formula; space group; case; method; remark; result
Hf4GeC2P; P-6m2; -; HSEsol; -; electronic DOS in a window of about ±0.2 eV centered on the Fermi energy 0.252 states/eV per atom
NiYGeSi; Cmcm; (001) slab, 4.0 Å slab; DFT-r2SCAN; -; electronic DOS in a window of about ±0.2 eV centered on the Fermi energy 0.827 states/eV per atom
Sn3InAg; C2/m; (001) slab, 5.8 Å slab; DFT-r2SCAN; doubtful; electronic DOS in a window of about ±0.2 eV centered on the Fermi energy 0.379 states/eV per atom
Zn3AuPt2Y3; P-62m; (10-10) slab, 6.3 Å slab; r²SCAN+SOC; -; electronic DOS in a window of about ±0.2 eV centered on the Fermi energy 0.609 states/eV per atom
Cu2Mg5Ca; Immm; (100) slab, 10.2 Å slab; DFT-HSE06; doubtful; electronic DOS in a window of about ±0.2 eV centered on the Fermi energy 0.535 states/eV per atom
GaNiPdTi; F-43m; (110) slab, 8.5 Å slab; vdW-DF-cx; -; electronic DOS in a window of about ±0.2 eV centered on the Fermi energy 0.788 states/eV per atom
NiPd5; P4/mmm; (110) slab, 5.8 Å slab; DFT-r2SCAN; -; "electronic DOS in a window of about ±0.2 eV centered on the Fermi energy 1.157 states/eV per atom; spin polarization ratio near the Fermi energy -56.00 %; largest on-site spin moment 1.268 μ_B"
Ni4Co4Fe; I4/mmm; -; PBEsol+SOC; -; "electronic DOS in a window of about ±0.2 eV centered on the Fermi energy 1.043 states/eV per atom; largest on-site spin moment 2.632 μ_B; maximum absolute m_orb over all atomic sites 0.076 μ_B"
InCu2Ag2; R-3m; (10-11) slab, 5.0 Å slab; r²SCAN+D3(BJ)-ATM; -; electronic DOS in a window of about ±0.2 eV centered on the Fermi energy 0.345 states/eV per atom
WPd5Cu4; P4/mmm; (110) surface, 7.9 Å film; HISS; -; electronic DOS in a window of about ±0.2 eV centered on the Fermi energy 0.346 states/eV per atom
Zr2Sn; Pnma; (100) surface, 8.9 Å film; mTASK; -; electronic DOS in a window of about ±0.2 eV centered on the Fermi energy 0.957 states/eV per atom
PdRhSrP2; I-4m2; (100) slab, 6.2 Å slab; r²SCAN+rVV10; -; electronic DOS in a window of about ±0.2 eV centered on the Fermi energy 0.497 states/eV per atom
Ni5PdPt4; P4/mmm; -; DFT-HSE06; -; "electronic DOS in a window of about ±0.2 eV centered on the Fermi energy 0.361 states/eV per atom; spin polarization ratio near the Fermi energy -42.55 %; largest on-site spin moment 1.275 μ_B"
PtK2RbO4; I-4m2; -; BEEF-vdW; -; electronic DOS in a window of about ±0.2 eV centered on the Fermi energy 1.543 states/eV per atom
SnTi2N; R3m; (11-20) slab, 9.2 Å slab; DFT-r2SCAN; -; electronic DOS in a window of about ±0.2 eV centered on the Fermi energy 0.565 states/eV per atom
Sn6Cu5Co; R-3; (11-20) slab, 3.5 Å slab; DFT-PBEsol; doubtful; electronic DOS in a window of about ±0.2 eV centered on the Fermi energy 0.472 states/eV per atom
NiPt2Co; -; film with its surfaces parallel to the (100) planes, approximately 9 Å in thickness, {110}-oriented in the parent tetragonal frame, palladium in place of the outermost platinum; DFT-r2SCAN; -; "electronic DOS in a window of about ±0.2 eV centered on the Fermi energy 0.849 states/eV per atom; spin polarization ratio near the Fermi energy -64.24 %; largest on-site spin moment 2.303 μ_B"
CuIr; -; film with its surfaces parallel to the (110) planes, approximately 8 Å in thickness, {110}-oriented in the parent tetragonal frame, nickel in place of the outermost copper; DFT-HSE06; -; "electronic DOS in a window of about ±0.2 eV centered on the Fermi energy 0.408 states/eV per atom; spin polarization ratio near the Fermi energy -33.03 %; largest on-site spin moment 1.126 μ_B"
Ni2ZrSi; -; film with its surfaces parallel to the (10-10) planes, thickness t ≈ 10 Å (ordered-cell indices), Ru substitution at the outermost Ni sites; N12; -; electronic DOS in a window of about ±0.2 eV centered on the Fermi energy 0.599 states/eV per atom
PbLa; I41/amd; (001) slab, 11.0 Å slab; r²SCAN+SOC; -; electronic DOS in a window of about ±0.2 eV centered on the Fermi energy 0.705 states/eV per atom
Ta5Te2; I4/mmm; -; HSE06+D3(BJ); -; electronic DOS in a window of about ±0.2 eV centered on the Fermi energy 0.443 states/eV per atom
CuAgLa; C2/m; (110) slab, 7.7 Å slab; r²SCAN+SOC; -; electronic DOS in a window of about ±0.2 eV centered on the Fermi energy 0.727 states/eV per atom
V2Te3; C2/m; -; HSE12s; -; electronic DOS in a window of about ±0.2 eV centered on the Fermi energy 0.283 states/eV per atom
Ru2LaGe2; I4/mmm; (100) slab, 4.3 Å slab; TM; -; electronic DOS in a window of about ±0.2 eV centered on the Fermi energy 1.030 states/eV per atom